Simulation summary

MgZrPd2 (space group Fm-3m, no. 225) by PET-MAD-S 1.6 (machine-learned potential) -> volume 17.3 Å³/atom
ScCuAl4Ge2 (space group R-3m, no. 166), +2.4% [0001]/[11-20] shear strain by PET-MAD-S 1.6 (machine-learned potential) -> energy relative to the unstrained cell 1.485 meV/atom, shear stress 1.111 GPa
ordered In0.8Al0.2P0.6Sb0.2As0.2 (space group Cc, no. 9), P1 ordered phase, 100% dissimilar pairs by r²SCAN -> hole mass (harmonic mean over directions) 0.153 m_e, energy relative to the Cm order 0.420 meV/atom
platinum tetrafluoride (PtF4) (space group I41md, no. 109), under uniaxial strain of +1.5% in the [110] direction by r²SCAN (remark: doubtful: the cells may differ in a second way, such as a distortion that only some of them made, so their differences needn't come from the stated change) -> mean electron mass 4.94 m_e
MgAu2Ga (space group Fm-3m), +2.4% biaxial strain in the (001) plane, other dimensions held by GGA-PBEsol -> density of states within about 0.2 eV of the Fermi level 0.302 states/eV per atom, mean Fermi velocity 10.45 10⁵ m/s, mean in-plane stress, positive in tension 4.205 GPa
carbon ditelluride (CTe2) (space group P42/mnm, no. 136), under 1 GPa pressure by HSE06+D3 -> lattice constant a 6.715 Å, lattice constant c 4.517 Å, density 4.357 g/cm³, mean distance to the nearest neighbour 1.895 Å, shortest distance from Te to its first shell of neighbours 1.895 Å, longest distance from Te to its first shell of neighbours 1.895 Å
Sc4N2Te3 (space group Pnma, no. 62), +3% [100] uniaxial strain, lateral dimensions fixed by LDA -> theoretical smallest direct gap 0.871 eV
Ag2GeSSe2 (space group Cmc21), +2.4% biaxial strain in the (001) plane by PET-OMAD-S (machine-learned potential) -> volume 24.2 Å³/atom